Simulation summary

Crystal  System  Theory  Remark  Result
amorphous indium gallium zinc oxide with an atomic ratio of In:Ga:Zn = 1:1:2  O atom (bonded to 1 In and 3 Zn; 3.35 Å from the defect) at an O vacancy holding two H (charge 0; as two H on metals; the missing O was bonded to 1 In, 1 Ga and 2 Zn; nearest metals In at 1.9 Å, Zn at 2.4 Å, Zn at 2.4 Å, Ga at 2.7 Å and Zn at 3.4 Å)  LAK on r²SCAN geometries  such values missed their lab check; a learned potential made the glass; includes a lasting rearrangement of the glass  electric quadrupole coupling constant C_Q of the O-17 nucleus -3.18 MHz
InGaZnO4 in the amorphous phase  O atom (bonded to 1 In and 2 Ga; 3.39 Å from the defect) at an O vacancy (charge 0; the missing O was bonded to 2 In and 1 Ga; nearest metals Ga at 1.7 Å, In at 1.9 Å, In at 2.7 Å, In at 3.5 Å and In at 3.6 Å)  LAK on r²SCAN geometries  such values missed their lab check; a learned potential made the glass  electric quadrupole coupling constant C_Q of the O-17 nucleus 5.08 MHz
amorphous indium gallium zinc oxide with an atomic ratio of In:Ga:Zn = 1:2:1  O atom (bonded to 1 In and 2 Ga; 3.45 Å from the defect) at an O vacancy holding two H (charge 0; as two H on metals; the missing O was bonded to 1 Ga and 3 Zn; nearest metals Zn at 1.7 Å, Zn at 1.9 Å, Zn at 1.9 Å, Ga at 2.4 Å and In at 3.5 Å)  HSE06 on r²SCAN geometries  such values missed their lab check; a learned potential made the glass; includes a lasting rearrangement of the glass  electric quadrupole coupling constant C_Q of the O-17 nucleus 6.64 MHz
non-crystalline In-Ga oxide of metal composition In:Ga = 1:2  O atom (bonded to 1 In and 2 Ga; 3.33 Å from the defect) at interstitial H (charge -1; as a hydroxyl; nearest metals In at 2.6 Å, In at 2.7 Å, Ga at 2.9 Å, Ga at 3.0 Å and Ga at 3.2 Å)  LAK on r²SCAN geometries  such values missed their lab check; a learned potential made the glass; metals trap two of the electrons, and in HSE06 such forms are almost never as stable as charge +1; includes a lasting rearrangement of the glass  electric quadrupole coupling constant C_Q of the O-17 nucleus 4.63 MHz
amorphous In-Ga oxide (In:Ga = 2:1)  O atom (bonded to 2 In and 1 Ga at 1.84 to 2.18 Å), defect-free, quenched sample 2  HSE06 on r²SCAN geometries  such values missed their lab check; a learned potential made the glass  electric quadrupole coupling constant C_Q of the O-17 nucleus 5.99 MHz
amorphous In-Ga-Zn oxide (In:Ga:Zn = 4:2:3)  O atom (bonded to 3 In and 1 Zn; 3.08 Å from the defect) at an O vacancy (charge 0; the missing O was bonded to 4 In; nearest metals In at 2.2 Å, In at 2.2 Å, In at 2.4 Å, In at 2.4 Å and In at 3.1 Å)  LAK on r²SCAN geometries  such values missed their lab check; a learned potential made the glass; the sign means little, as η is near 1  electric quadrupole coupling constant C_Q of the O-17 nucleus -1.77 MHz
amorphous indium gallium zinc oxide with an atomic ratio of In:Ga:Zn = 3:1:2  O atom (bonded to 2 In and 1 Ga; 3.54 Å from the defect) at interstitial H (charge -1; as a hydroxyl; nearest metals Zn at 2.3 Å, Ga at 2.4 Å, Zn at 2.7 Å, In at 2.8 Å and Ga at 2.8 Å)  DFT (r2SCAN)  such values missed their lab check; a learned potential made the glass; it may ionize in a larger cell; metals trap two of the electrons, and in HSE06 such forms are almost never as stable as charge +1; includes a lasting rearrangement of the glass  electric quadrupole coupling constant C_Q of the O-17 nucleus -2.58 MHz; η_Q 0.88
amorphous indium gallium zinc oxide with an atomic ratio of In:Ga:Zn = 2:1:2  O atom (bonded to 3 In and 1 Zn; 3.50 Å from the defect) at interstitial H (charge -1; as H on metal; nearest metals In at 1.8 Å, Zn at 1.8 Å, In at 3.0 Å, Zn at 3.1 Å and Zn at 3.2 Å)  HSE06 on r²SCAN geometries  such values missed their lab check; a learned potential made the glass; usually not the lowest form at this charge  electric quadrupole coupling constant C_Q of the O-17 nucleus -2.27 MHz
amorphous indium gallium zinc oxide with an atomic ratio of In:Ga:Zn = 10:1:1  O atom (bonded to 4 In at 2.11 to 2.30 Å) (the lower in coupling of 2 such), pristine structure from quench run 3  HSE06 on r²SCAN geometries  such values missed their lab check; a learned potential made the glass  electric quadrupole coupling constant C_Q of the O-17 nucleus 1.23 MHz
amorphous indium gallium zinc oxide with an atomic ratio of In:Ga:Zn = 2:1:1  O atom (bonded to 2 In and 1 Ga; to 2 In, 1 Ga and 1 Zn without the defect; 3.11 Å from the defect) at an O vacancy holding one H (charge -1; as H on metal; the missing O was bonded to 2 Ga and 1 Zn; nearest metals Ga at 1.7 Å, Ga at 1.9 Å, Zn at 2.4 Å, Ga at 2.6 Å and Ga at 3.7 Å)  HSE06 on r²SCAN geometries  such values missed their lab check; a learned potential made the glass; the structure isn't a minimum in HSE06; metals trap two of the electrons, and in HSE06 such forms are almost never as stable as charge +1  electric quadrupole coupling constant C_Q of the O-17 nucleus 5.61 MHz
amorphous indium gallium zinc oxide with an atomic ratio of In:Ga:Zn = 2:3:1  O atom (bonded to 3 Ga; 2.36 Å from the defect) at an O vacancy (charge 0; the missing O was bonded to 1 In and 3 Ga; nearest metals In at 1.8 Å, Ga at 2.0 Å, Ga at 2.3 Å, Ga at 2.3 Å and Zn at 3.5 Å)  LAK on r²SCAN geometries  such values missed their lab check; a learned potential made the glass  electric quadrupole coupling constant C_Q of the O-17 nucleus 5.61 MHz
amorphous In-Ga-Zn oxide (In:Ga:Zn = 1:3:6)  O atom (bonded to 2 Ga and 1 Zn; 2.87 Å from the defect) at an O vacancy holding one H (charge +1; as H on metal; the missing O was bonded to 1 In, 2 Ga and 1 Zn; nearest metals Ga at 1.8 Å, Zn at 1.9 Å, In at 2.6 Å, Ga at 2.9 Å and Ga at 3.3 Å)  DFT (r2SCAN)  such values missed their lab check; a learned potential made the glass; includes a lasting rearrangement of the glass  electric quadrupole coupling constant C_Q of the O-17 nucleus 5.14 MHz; η_Q 0.34
non-crystalline In-Ga oxide of metal composition In:Ga = 1:1  O atom (bonded to 3 In and 1 Ga; 3.28 Å from the defect) at an O vacancy holding two H (charge +2; as one H on metal and a hydroxyl; the missing O was bonded to 1 In and 2 Ga; nearest metals Ga at 1.8 Å, Ga at 1.9 Å, In at 2.4 Å, Ga at 3.4 Å and In at 3.8 Å)  HSE06 on r²SCAN geometries  such values missed their lab check; a learned potential made the glass  electric quadrupole coupling constant C_Q of the O-17 nucleus 2.18 MHz
non-crystalline In-Zn oxide of metal composition In:Zn = 5:1  O atom (bonded to 2 In and 2 Zn at 1.95 to 2.30 Å), pristine structure from quench run 1  DFT (r2SCAN)  such values missed their lab check; a learned potential made the glass  electric quadrupole coupling constant C_Q of the O-17 nucleus 1.30 MHz; η_Q 0.36
non-crystalline In-Ga oxide of metal composition In:Ga = 3:1  O atom (bonded to 2 In and 1 Ga; to 3 In and 1 Ga without the defect; 2.38 Å from the defect) at interstitial H (charge -1; as a hydroxyl; nearest metals Ga at 2.4 Å, Ga at 2.5 Å, In at 2.7 Å, Ga at 2.8 Å and In at 3.0 Å)  DFT (r2SCAN)  such values missed their lab check; a learned potential made the glass; it may ionize in a larger cell; metals trap two of the electrons, and in HSE06 such forms are almost never as stable as charge +1; includes a lasting rearrangement of the glass; the sign means little, as η is near 1  electric quadrupole coupling constant C_Q of the O-17 nucleus 2.86 MHz; η_Q 0.97
non-crystalline In-Zn oxide of metal composition In:Zn = 1:3  O atom (bonded to 2 In and 2 Zn; 3.12 Å from the defect) at an O vacancy holding one H (charge -1; as H on metal; the missing O was bonded to 1 In and 3 Zn; nearest metals Zn at 1.5 Å, Zn at 1.8 Å, In at 2.0 Å, Zn at 2.5 Å and Zn at 3.1 Å)  HSE06 on r²SCAN geometries  such values missed their lab check; a learned potential made the glass; it may ionize in a larger cell; metals trap two of the electrons, and in HSE06 such forms are almost never as stable as charge +1  electric quadrupole coupling constant C_Q of the O-17 nucleus 1.89 MHz